DFT results

According to GGA-PBEsol, tetragonal BLaNiP in P4/nmm has a softest optical mode frequency at q = 0 (negative if unstable) of 59.62 1/cm.